When trigonal S₄Se₂Ta₂W [No. 156] is calculated with r²SCAN+rVV10, the main component V_zz of the EFG tensor at W is -17.8 ×10²¹ V/m² and the W quadrupolar asymmetry parameter η_Q is 0.00.
When Ba2LaInSe4 [P2/m] is calculated with r²SCAN+rVV10, the main component V_zz of the EFG tensor at La is -7.26 ×10²¹ V/m², the La quadrupolar asymmetry parameter η_Q is 0.59, the La quadrupolar coupling constant C_Q (absolute value) is 36.2 MHz, the highest ν_NQR(La) is 7.47 MHz, the main component V_zz of the EFG tensor at In is 0.81 ×10²¹ V/m² and the In quadrupolar asymmetry parameter η_Q is 0.72.